{"compound": "HfTiSe2Te2", "space_group": "P3m1", "method": "r2SCAN+D3(BJ)", "DOS near E_F (about ±0.4 eV) [states/eV per atom]": 0.366}
{"compound": "RhGaSe3", "system": "Sn substituting for Ga in a sheet, 1 in 4", "method": "HSE06", "remark": "doubtful: it includes the strain energy of another functional's geometry", "substitution energy E_sub [eV]": 1.29}
{"compound": "CsRb3Cu2As2", "space_group": "Pm", "system": "neutral rubidium vacancy (next to 4 As, 2 Cs, 4 Cu and 5 Rb), 32-atom host supercell, chemical potentials taken from the elemental phases", "method": "PBEsol", "defect formation enthalpy ΔH_f [eV]": 0.99}
{"compound": "Fe3Ir", "space_group": "Fm-3m", "system": "neutral iridium vacancy, 32-atom supercell", "method": "PBEsol", "DOS near E_F (about ±0.4 eV) [states/eV per atom]": 0.915, "spin polarization near E_F [%]": 2.05, "total magnetic moment per cell [μB]": 67.51, "largest local spin magnetic moment μ_spin [μB]": 2.756}
{"compound": "MgGeP2O8", "space_group": "C2/m", "system": "neutral germanium vacancy, 48-atom supercell", "method": "PBEsol", "total magnetic moment per cell [μB]": 0.000, "largest local spin magnetic moment μ_spin [μB]": 0.424}
{"compound": "TaMo3Se7Te", "space_group": "P1", "system": "P substituting for Se (site 1 of 7), 1 in 14", "method": "HSE06+D3(BJ)", "remark": "doubtful: it includes the strain energy of another functional's geometry", "substitution energy E_sub [eV]": 1.46}
{"compound": "Pt2B", "space_group": "P6_3/mmc", "method": "PBEsol", "DOS near E_F (about ±0.4 eV) [states/eV per atom]": 0.495}
{"compound": "Lu2SnGeO7", "space_group": "Imma", "method": "TASK", "conduction-band effective mass [mₑ]": 0.37}
{"compound": "Mg2NbPd3(110)", "space_group": "P4/mmm", "system": "6.2 Å thick", "method": "SG4", "remark": "doubtful: it includes the strain energy of another functional's geometry", "γ_surf [J m-2]": 1.69}
{"compound": "TaMoS3Se", "space_group": "Pmc2_1", "system": "sheet, 2-layer-thick film", "method": "rVV10", "cleaving energy [J m-2]": 0.49}
{"compound": "Al5N4As", "space_group": "Cm", "method": "r²SCAN", "lattice constant a [Å]": 5.537, "cell length b [Å]": 16.82, "cell length c [Å]": 3.172}
{"compound": "RhSeI", "space_group": "P2_1/m", "system": "sheet, 2-layer-thick film", "method": "SG4", "ionisation energy [eV]": 4.91}
{"compound": "VOF2", "space_group": "Imm2", "system": "sheet, 1-layer", "method": "r2SCAN+D3(BJ)", "magnetization M [μB per atom]": 0.25}
{"compound": "Ta3TiVC5", "space_group": "R3m", "system": "substitutional zirconium impurity at the tantalum site (site 3 of 3), sublattice concentration 1/12", "method": "r²SCAN", "lattice constant a [Å]": 3.118, "cell length c [Å]": 37.80, "average distance from the impurity site to the 6 nearest atoms [Å]": 2.270, "relative change in mean atomic volume [%]": 0.860}
{"compound": "Sn2ZrF8", "space_group": "C2/m", "system": "sheet, 1-layer", "method": "LDA", "remark": "doubtful", "direction-averaged hole mass m_h (harmonic mean) [mₑ]": 1.652}
{"compound": "Mo3Ni", "space_group": "Pm-3n", "system": "substitutional cobalt impurity at the nickel site, sublattice concentration 1/8", "method": "r²SCAN", "substitution energy E_sub [eV]": 0.41}
{"compound": "Hg6ZnCdTe8", "space_group": "P1", "method": "r²SCAN", "volume per atom [Å^3/atom]": 34.6}
{"compound": "NbTi5C6", "space_group": "P-3m1", "system": "substitutional tungsten impurity at the titanium site (site 1 of 3), sublattice concentration 1/20", "method": "SevenNet-0 (machine-learned potential)", "substitution energy E_sub [eV]": 1.24}
{"compound": "V2Mo2Ge3Si5", "space_group": "Amm2", "system": "W substituting for V (next to 3 Ge and 7 Si), 1 in 6", "method": "HSE06", "substitution energy E_sub [eV]": 0.25}
{"compound": "Co2AgAl3", "space_group": "P4/mmm", "method": "SevenNet-l3i5 (machine-learned potential)", "Hill shear modulus [GPa]": 33.69, "Hill-averaged Young's modulus [GPa]": 92.26, "elastic stiffness coefficient c11 [GPa]": 196.8, "elastic stiffness coefficient c12 [GPa]": 116.0, "elastic stiffness coefficient c13 [GPa]": 90.50, "elastic stiffness coefficient c33 [GPa]": 122.1}
{"compound": "CdZnSeTe", "space_group": "I212121", "system": "neutral Te interstitial, 32-atom cell, from the pure elements", "method": "PBEsol", "defect formation enthalpy ΔH_f [eV]": 1.89}
{"compound": "FeCoSi", "space_group": "P-62m", "method": "PBEsol+DMFT", "maximum dynamically screened moment of a d shell in the paramagnetic state [μB]": 1.697, "maximum instantaneous local moment of a d shell [μB]": 2.215}
{"compound": "Hf3Ge2", "space_group": "P4/mbm", "method": "HSEsol", "DOS near E_F (about ±0.4 eV) [states/eV per atom]": 0.503}
{"compound": "Zr3TaSe8", "space_group": "C2/m", "system": "sheet, 1 layer", "method": "rVV10", "cleaving energy [J m-2]": 0.42}